DFT results

compound  symmetry  system  method  remark  result
the gas-phase dissociation ScCl2(OSiMe3)⁻ → ScCl(OSiMe3) + Cl⁻  -  -  ωB97M-V//ωB97X-D3(BJ)  not checked against measurements  0 K dissociation energy 3.09 eV
amorphous In-Ga-Zn oxide (In:Ga:Zn = 2:1:3)  -  In atom (neighbours O at 2.18, 2.20, 2.21, 2.23 and 2.33 Å; H at 1.89 Å; nearest metal Zn at 2.99 Å; 1.89 Å from the defect) at an O vacancy holding one H (charge +1; as H on metal; the missing O was bonded to 3 In; nearest metals In at 2.1 Å, In at 2.2 Å, In at 2.6 Å, Ga at 2.7 Å and Ga at 3.2 Å)  LAK ΔSCF on r2SCAN geometries  not checked against measurements; a learned potential made the glass; without the cell's charged background, about 0.2 eV higher per unit of positive charge  In 3d core-level shift (CLS) from the mean In binding energy in the pristine film 0.29 eV
lone Pd adatom at a square-microfaceted A step on Re(0001)  -  -  r2SCAN+rVV10  this method missed its lab check on barriers  E_a for hopping on the upper terrace 0.359 eV; migration barrier along the step bottom, by hopping 0.800 eV; step-descent barrier by hopping, from the upper step edge 0.539 eV; Ehrlich–Schwoebel barrier for hopping (step-descent saddle energy minus terrace saddle energy) 0.177 eV; interlayer diffusion barrier by the exchange (push-out) mechanism, from the upper step edge 0.813 eV; additional step-edge barrier for exchange descent, taken as descent saddle energy minus terrace saddle energy 0.451 eV
amorphous phase of In-Ga-Zn-O with 4:1:1 cation stoichiometry  -  O atom (bonded to 1 In, 1 Ga and 1 Zn; 3.29 Å from the defect) at an O vacancy with one H 3.6 Å away (charge -1; as H on metal; the missing O was bonded to 2 In, 1 Ga and 1 Zn; the metals nearest to the vacant site are Zn at 1.8 Å, In at 1.8 Å, Zn at 2.5 Å, In at 2.7 Å and In at 3.5 Å)  r²SCAN  not checked against measurements; a learned potential made the glass; it may ionize in a larger cell; metals trap two of the electrons, and in HSE06 such forms are almost never as stable as charge +1; without the cell's charged background, about 0.2 eV higher per unit of positive charge; with the core hole its sign may differ  O 1s binding energy shift in the initial-state approximation, relative to the O mean in the pristine film 0.06 eV; O 1s binding energy shift without final-state effects, relative to the same atom in the absence of the defect -0.24 eV
amorphous phase of In-Ga-Zn-O with 2:1:1 cation stoichiometry  -  In atom (bonded to 5 O and 1 H; to 5 O without the defect; 1.98 Å from the defect) at an O vacancy holding one H (charge -1; as H on metal; the missing O was bonded to 1 In, 1 Ga and 1 Zn; nearest metals Ga at 1.5 Å, In at 1.8 Å, Zn at 2.1 Å, In at 3.6 Å and In at 3.6 Å)  r²SCAN  such values missed their lab check, which had only other elements; a learned potential made the glass; it may ionize in a larger cell; metals trap two of the electrons, and in HSE06 such forms are almost never as stable as charge +1  C_Q(¹¹⁵In) 212 MHz; quadrupolar asymmetry parameter η_Q 0.47
additional W atom in porous low-k organosilicate (SiCOH) containing two CH3 groups for every three Si  -  q = +1 e, averaged over the simulation cells  r²SCAN  the glass is a bond-switching model  q_Bader(W) at the starting point of migration 1.70 e; net spin moment at the start of migration 1.7 μB; nearest-neighbour distance of W in the initial state of migration 1.68 Å; glass strain energy at the initial minimum of the migration path 8.68 eV
wurtzite GaN  P63mc  As on N's site next to Mn on Ga's site, charge -1, spin 5/2, about C3v symmetry, nucleus: Ga with 4 N at 1.90 to 1.96 Å, 3.23 Å from the atom with the most spin, mean of 6 alike  HSE  the isotropic part lacks core polarization  gallium-69 hyperfine parameter along the principal axis of weakest coupling 11.2 MHz; gallium-69 hyperfine parameter along the principal axis of second-strongest coupling 11.8 MHz; largest-magnitude principal value of the ⁶⁹Ga hyperfine tensor 13.5 MHz
Si(110), with one H on each top Si atom  -  reaction Si-H* + SiH3(NiPr2) → Si-SiH3* + HNiPr2 (ligand exchange on a hydrogen-ended surface), 1.25 nm² cell  ωB97M-V//r2SCAN+rVV10  not checked against measurements  pre-reaction adsorption energy, negative when bound -0.56 eV; ΔE_rxn from the separated reactants to the separated products 0.13 eV; energy of reaction from isolated reactants to adsorbed products, before any product desorbs -0.26 eV; desorption energy of the volatile product 0.39 eV
reduced-density amorphous InGaZnO₄ (ρ = 4.75 g cm⁻³)  -  O atom (neighbours Zn at 1.91 Å (which has 4 O), Ga at 1.92 Å (4 O), In at 2.11 Å (3 O); 2.08 Å from the defect) at an O vacancy with one H 4.1 Å away (charge 0; as H on metal; the missing O was bonded to 1 In and 2 Ga; the metals nearest to the vacant site are In at 1.7 Å, Ga at 2.3 Å, Zn at 2.3 Å, Zn at 3.8 Å and Ga at 3.8 Å)  LAK on r2SCAN geometries  not checked against measurements; a learned potential made the glass; this form is never the stable one in HSE06  isotropic hyperfine interaction constant of the ¹⁷O nucleus -81.0 MHz; ¹⁷O hyperfine coupling A_xx (smallest-magnitude principal value) -68.0 MHz; principal ¹⁷O hyperfine coupling constant of intermediate magnitude -69.0 MHz; ¹⁷O hyperfine coupling A_zz (largest-magnitude principal value) -107 MHz
diffusion of the interstitial F along the (112)[1-10] symmetric tilt grain boundary in C11b MoSi2  -  -  GGA-PBEsol  not checked against measurements; some host atoms leave their sites in the lowest form  E_m along [11̄0] 1.56 eV
aqueous cleavage of the Si-O bond of Si(C(CH3)3)(OH)2-OSiH3 (a cluster model of a low-k film or a silane's monolayer) by water (helped by H3PO4)  -  3 extra explicit H2O, [etchant] = 1 M, associative pathway  ωB97M-V/C-PCM//B3LYP-D4  this method missed its lab check  G(reactant complex) − G(separated reactants) at 25 °C 8.7 kJ mol⁻¹; ΔG(INT) vs. separated reactants (adduct, 25 °C) 128.8 kJ mol⁻¹; product-complex free energy at 25 °C, referenced to the free reactants 37.4 kJ mol⁻¹
rutile titanium dioxide  P4₂/mnm  chromium substitutional on titanium (Cr_Ti), spin-polarized, total moment 0 μB at charge state +2 and 1 μB at charge state +1  DD-r2SCAN  a lower electronic state was found; depends on the cell's size; from an extrapolated curve; such barriers missed their lab check, and real ones can be far lower  electron capture barrier E_b (classical, CCD, initial charge state q = +2) 1.17 eV
AlN in the amorphous state  -  reaction Al-N + CH3OH → Al-OCH3 + H-N of one molecule with one Al-N bond, attack on Al bonded to 4 N, cleaving one typical 1.87 Å bond to N that links 3 Al, at 110° and 114° to that bond  rev-vdW-DF2 on r2SCAN+rVV10 geometries  the same calculation in r2SCAN+rVV10 missed its lab check on reaction energies; a learned potential made the glass; other bonds change too; the search is unsure in glasses with a metal; the molecule splits at another bond first; the attacked bond doesn't fully break  reaction energy ΔE referenced to the isolated molecule and the bare glass, negative if favorable 4.43 eV
alpha-alumina  -  calcium–nitrogen defect pair (Ca_Al–N_O), defect charge +1, electron spin 1/2, point symmetry ~C1  PBEsol on HSE06 geometries  this charge is never the stable one  sum of Al atomic spin populations 0.04 electrons; sum of Ca atomic spin populations 0.00 electrons; sum of N atomic spin populations 0.52 electrons; sum of O atomic spin populations 0.44 electrons
the reaction HCOOH* → HCOO* + H* on Rh(111) precovered with 1.3 acac per nm²  -  1.57 nm² cell, acac: acetylacetonate  r2SCAN+rVV10//rev-vdW-DF2  the same calculation in rev-vdW-DF2 missed its lab check on clean surfaces' barriers; the slab's lower magnetic state isn't used; the clean surface's value is doubtful; the clean surface's cell may differ in width  E_TS(covered) − E_TS(clean), both relative to the gas phase -0.06 eV
monoclinic zirconia  P2₁/c  iridium substitutional on zirconium (Ir_Zr), charge +2, spin 3/2, about C1 symmetry, nucleus: O with 1 Ir at 1.87 Å and 2 Zr at 2.18 to 2.25 Å, 1.87 Å from the atom with the most spin  HSE  -  principal component of A(¹⁷O) with the smallest absolute value 7.66 MHz; ¹⁷O principal hyperfine coupling constant (middle by magnitude) -13.2 MHz; principal component of A(¹⁷O) with the largest absolute value -19.8 MHz; core-polarisation term of the isotropic ¹⁷O HFCC 12.3 MHz
hafnium oxide  -  recoiling Hf atom, monoclinic baddeleyite, a < b < c, β = 99°, 7-fold coordinated by O, 192-atom cell at 0 K, recoil about 3° off [001] and 31° from the nearest bond direction, path passing 1.1 Å from the O atom 1.8 Å ahead, single trajectory at 39.1 eV recoil energy  RPBE on r2SCAN geometries  not checked against measurements  max. PE over trajectory frames (perfect lattice taken as zero) 27.69 eV
hydroxylated (101) face of α-cristobalite SiO₂ with 4.9 OH nm⁻² present as single silanols  -  band of the Si-O stretch of OH bonded to Si (the lower in wavenumber of 2 such; 2 modes per cell) at the reacting site after the step O-Ru(C5H5)(CO)2* + H2O → O-Ru(OH)(CO)2* + CpH (earlier: RuCpEt(CO)2 binds at O-H and loses Et as C2H6), simulation cell of 1.6 nm²  r2SCAN+rVV10  such values missed their lab check in r2SCAN+rVV10; the product may have lower forms  mean harmonic wavenumber weighted by IR intensity 924 cm⁻¹; harmonic wavenumber with deuterium substituted for hydrogen 932 cm⁻¹
rutile tin dioxide  P4₂/mnm  carbon substitutional on oxygen (C_O), net moment 0 μB in the +4 state and 1 μB in the +3 state, metastable atomic configuration in the +4 and +3 states  DD-r2SCAN  it has rearranged away from the named sites; one charge is never the lowest (negative U); the same atoms are lower as another defect; an unsure charge correction  ΔQ (+4/+3) 3.00 amu^½ Å; maximum atomic displacement between charge states +4 and +3 0.20 Å
Si-Si bond scission by HF₂⁻(aq) at the SiH₂-SiH₂ unit of cyclo-SiH₂(SiH₂)₅ (a molecular model of a-Si)  -  3 extra explicit H2O, [etchant] = 1 M, associative pathway  r2SCAN-D4/SMD//B3LYP-D4  this method missed its lab check  Δ‡G at 25 °C (greatest increase from the reactants or any preceding local minimum) 95.1 kJ mol⁻¹; log10 of the reaction rate per bond in 1/s from the Eyring equation at 25 °C with 1 M etchant -3.9
bare Cu(100)  -  surface Cu atom (bonded to 8 Cu, and to O of the adsorbate; 0.1 Å above the adsorbate-free surface's top heavy atom; one of 2 alike) beside intact adsorbed acetylacetone (enol), coverage 0.99 per nm²  RPBE ΔSCF on r2SCAN+rVV10 geometries  its lab check passed, but had no case like this  Cu 2p3/2 binding energy (referenced to the Fermi level, calibrated to one measured line) 932.37 eV; ΔBE(Cu 2p3/2) vs. the substrate peak -0.44 eV
periclase (magnesium oxide)  -  mercury substitutional on magnesium (Hg_Mg), charge: -1 e, spin state: S = 1/2, approximate point group: m-3m (O_h)  DD-PBE0 on HSE06 geometries  -  sum of Hg atomic spin populations 0.34 electrons; sum of Mg atomic spin populations 0.11 electrons; sum of O atomic spin populations 0.55 electrons
w-indium nitride  -  yttrium substitutional on indium (Y_In), neutral defects at 1e20 cm⁻³  PBEsol (partly with r2SCAN force constants) + T-matrix and Boltzmann transport  the same calculation in r2SCAN missed its lab check; the host's gap nearly or wholly closes in this functional  average inverse relaxation time for phonon-defect scattering at 0.5 THz (mass term only) 0.0011 ns⁻¹; average inverse relaxation time for phonon-defect scattering at 1 THz (mass term only) 0.018 ns⁻¹; average inverse relaxation time for phonon-defect scattering at 1.5 THz (mass term only) 0.095 ns⁻¹; average inverse relaxation time for phonon-defect scattering at 2 THz (mass term only) 0.35 ns⁻¹; average inverse relaxation time for phonon-defect scattering at 3 THz (mass term only) 3.8 ns⁻¹; average inverse relaxation time for phonon-defect scattering at 4 THz (mass term only) 7.1 ns⁻¹
Pt(CH₃)₂(CO)₂ adsorbed on Si-terminated PtSi(011) (axes b < a < c) precovered with 17.7 Pt per nm²  -  A = 1.58 nm²  rev-vdW-DF2  an adsorbed state may be short-lived; it may split as it lands  net Bader charge of the adsorbate 0.03 e; work-function difference between the surface with and without the adsorbate -0.14 eV; ω_max of the adsorbate (harmonic) 3089 cm⁻¹